Computed values

Within BEEF-vdW, a neutral Al vacancy (site 2 of 5) in Ru2Co2PtAl5 (P4mm, #99) (40-atom cell, from the pure elements) (remark: doubtful: it includes the strain energy of another functional's geometry) is found to have a defect formation energy of 3.65 eV. the TaCu2Al(110) surface (P4mm, #99) (9.9 Å film) was studied in DFT-r2SCAN, where its work function equals 4.39 eV. IrAu8 (I4/mmm, #139) was studied in DFT-r2SCAN, where its volume equals 17.1 Å³ per atom. Within optB86b-vdW, neutral antisite Mo on the Ni sublattice (site 3 of 3) in MoNi7 (P-6m2, #187) (24-atom cell, Mo-rich) (remark: doubtful: it includes the strain energy of another functional's geometry) is found to have a defect formation energy of 0.40 eV.